| Compound | Space group | Functional | Result |
|---|---|---|---|
| Ca2Au4InGe3 | P-4m2 | r2SCAN | density of states at the Fermi level with spin-orbit coupling 0.36 per eV per atom |
| Y5Sb4S | Immm | r²SCAN+rVV10 | density of states at the Fermi level with spin-orbit coupling 0.23 per eV per atom |
| PtCu5Au6 | Immm | r2SCAN | density of states at the Fermi level with spin-orbit coupling 0.30 per eV per atom |
| Hf5Ru4Cu | P4/mmm | r2SCAN | density of states at the Fermi level with spin-orbit coupling 0.33 per eV per atom; atomisation energy per atom including spin-orbit effects 6.56 eV atom⁻¹ |
| RhBi | Pnma | r2SCAN | density of states at the Fermi level with spin-orbit coupling 0.47 per eV per atom |
| Y5Ni2Te | I4/mcm | r2SCAN | density of states at the Fermi level with spin-orbit coupling 0.77 per eV per atom |
| Ca2AgSn2 | C2/m | r2SCAN | density of states at the Fermi level with spin-orbit coupling 0.33 per eV per atom |
| Ti5MnPt6 | Immm | r2SCAN | density of states at the Fermi level with spin-orbit coupling 0.55 per eV per atom; atomisation energy per atom including spin-orbit effects 5.71 eV atom⁻¹ |
| CaAu2Ga5 | Immm | r2SCAN | density of states at the Fermi level with spin-orbit coupling 0.32 per eV per atom |
| Ni2AuIn | P4/mmm | r2SCAN | density of states at the Fermi level with spin-orbit coupling 0.25 per eV per atom |
| Au2Sn3 | P63/mmc | r2SCAN | density of states at the Fermi level with spin-orbit coupling 0.41 per eV per atom |
| Hf4VZn3 | P4/mmm | r2SCAN | density of states at the Fermi level with spin-orbit coupling 0.31 per eV per atom; atomisation energy per atom including spin-orbit effects 4.35 eV atom⁻¹ |